orthorhombic ZrO$_{2}$ (zirconium oxide) (space group Pca2$_{1}$), (100) surface plane, thickness t = 5.3 Å by HSE06@PBE -> ionisation energy 8.5 eV
W2C (space group P-31m), neutral C vacancy (site 1 of 2), 27-atom cell, C-rich by DFT (PBEsol) -> E$_{form}$ 0.5 eV
Ca2SrPBi, (110) film, about 9 Å thick (on the ordered crystal's own axes) by revPBE+D3(BJ) -> ionisation energy 3.5 eV
cubic Si$_{4}$GeC$_{3}$ (space group P-43m) by SCAN (remark: doubtful) -> N(E) within ~0.4 eV of E$_{F}$ 0.086 states/eV per atom
tetragonal Si$_{5}$C (space group I-4m2) by DFT (PBEsol) -> N(E) within ~0.4 eV of E$_{F}$ 0.103 states/eV per atom
TiSb$_{2}$ (titanium diantimonide), film, in (101) orientation,, around 11 angstroms thick, outermost antimony swapped out for aluminum by DFT (r2SCAN) -> N(E) within ~0.2 eV of E$_{F}$ 0.493 states/eV per atom
orthorhombic Zn$_{3}$HgS$_{2}$Se$_{2}$ (space group Amm2) by r²SCANh -> computed bandgap energy 1.9 eV
β-YDS (space group C2/m), neutral point defect Y$_{i}$, cell size N$_{atoms}$ = 33 by DFT (PBE) -> maximum host-atom displacement 0.735 angstrom
monoclinic Be$_{2}$TeSe (space group Cm) by DFT (LDA) -> atomic volume 19 Å3/atom
SnGeNBr, sheet by DFT (PBEsol) (remark: doubtful: it includes the strain energy of another functional's geometry) -> E$_{mix}$ (reference: Sn$_{2}$NBr and Ge$_{2}$NBr sheets of the same type) 10.93 meV/atom
hexagonal close-packed iridium, point defect Mn$_{Ir}$, 2.78% Mn-doped by DFT (PBE) -> N(E) within ~0.4 eV of E$_{F}$ 1.192 states/eV per atom, spin polarization P close to the Fermi level 3.66 %, net magnetic moment of the simulation cell (spin only) 2.241 μB, largest single-site spin moment (m$_{max}$) 2.876 μB
orthorhombic Ti$_{2}$ZrN$_{3}$ (space group Immm), (010) surface plane, thickness t = 4.4 Å by DFT (r2SCAN) -> work function 2.5 eV
monoclinic Si$_{2}$Se$_{3}$S (space group C2) by DFT (PBE) -> longitudinal wave velocity of the polycrystalline aggregate 3.468 km/s, polycrystalline shear wave velocity 2.122 km/s, elastic-constant Debye temperature T$_{D}$ 234.2 K
tetragonal Ag$_{2}$Na$_{2}$SeTe (space group P4mm) by HSE06@PBE -> computed bandgap energy 0.9 eV
Ti2AlC MAX phase (space group P63/mmc), neutral Al-on-C antisite, 32-atom cell by DFT (r2SCAN) -> average outward movement of the atoms coordinating the defect site 0.243 angstrom, maximum host-atom displacement 0.244 angstrom
rhombohedral AlGaO$_{3}$ (space group R-3), (11-20) surface plane, thickness t = 4.9 Å by DFT (PBEsol) (remark: doubtful: it includes the strain energy of another functional's geometry) -> surface energy σ 1.9 J m⁻²
tetragonal Pb$_{2}$Rh (space group I4/mcm), neutral point defect V$_{Rh}$, Rh-rich case, periodic cell with 24 atoms by DFT (PBE) -> E$_{form}$ 0.2 eV
hexagonal Ag$_{3}$Ca$_{3}$SbP$_{2}$ (space group P-62m) by DFT (PBEsol) -> formation energy from the elements -0.8 eV per atom
orthorhombic Nb$_{2}$AlScO$_{8}$ (space group C222) by MACE-MPA-0 (machine-learned potential) -> polycrystalline shear wave velocity 3.331 km/s, elastic-constant Debye temperature T$_{D}$ 476.5 K
orthorhombic Nb$_{2}$TiN$_{3}$ (space group Cmcm), (010) surface plane, thickness t = 22.9 Å by PET-OMAD-S (machine-learned potential) -> surface energy σ 2.0 J m⁻²
hexagonal W$_{2}$Zr$_{3}$Si$_{3}$ (space group P6$_{3}$/mcm), neutral point defect V$_{Si}$, cell size N$_{atoms}$ = 32 by DFT (PBEsol) -> average outward movement of the atoms coordinating the defect site -0.039 angstrom, maximum host-atom displacement 0.612 angstrom
rock-salt TiN (space group Fm-3m) by WC -> N(E) within ~0.2 eV of E$_{F}$ 0.401 states/eV per atom, ⟨v$_{F}$⟩ 7.357 10⁵ m/s
hollandite Ir$_{4}$KO$_{8}$ (space group I4/m), neutral point defect B$_{i}$, 26-site supercell, all Δμ = 0 relative to the elemental phases by MACE-MPA-0 (machine-learned potential) -> E$_{form}$ 0.0 eV
tetragonal Cu$_{2}$LaSi$_{2}$ (space group I4/mmm), point defect As$_{Si}$, 1 out of 10 by PW91 -> N(E) within ~0.4 eV of E$_{F}$ 0.240 states/eV per atom
orthorhombic SnSi$_{2}$CGe$_{2}$ (space group Imm2), (100) surface plane, thickness t = 7.7 Å by DFT (PBE) -> work function 4.7 eV
orthorhombic Li$_{2}$CrO$_{4}$ (dilithium chromate) (space group Cmcm), substitutional vanadium on the chromium site, 25% V-doped by DFT (r2SCAN) -> cell length a 5.643 angstrom, b-axis length 8.510 angstrom, unit cell dimension c 6.257 angstrom, mean dopant-site bond length (CN = 4) 1.708 angstrom, change in cell volume per atom 0.709 %
trigonal CuAlTe$_{2}$ (copper aluminum telluride) (space group P-3m1), neutral point defect Te$_{Cu}$, cell size N$_{atoms}$ = 36 by DFT (PBEsol) -> N(E) within ~0.4 eV of E$_{F}$ 0.254 states/eV per atom
rhombohedral HgCdSeTe (space group R3m), point defect In$_{Cd}$, 1 out of 7 by SCAN (remark: doubtful: it includes the strain energy of another functional's geometry) -> substitution energy 0.7 eV
CdI2-type magnesium diiodide, nanosheet, 3-layer-thick film by DFT (LDA) -> m$_{h}$* (harmonic average over directions) 0.891 mₑ
rhombohedral Cd$_{2}$SSe (space group R3m) by HSE06@PBE -> computed bandgap energy 1.5 eV
triclinic ZnCd$_{3}$S$_{4}$ (space group P1), neutral point defect Cd$_{Zn}$, cell size N$_{atoms}$ = 32 by DFT (LDA) -> average outward movement of the atoms coordinating the defect site 0.165 angstrom, maximum host-atom displacement 0.175 angstrom
rhombohedral Fe$_{2}$MoHfSb$_{2}$ (space group R3m), (11-20) surface plane, thickness t = 6.3 Å by RPBE+U (remark: doubtful) -> work function 4.0 eV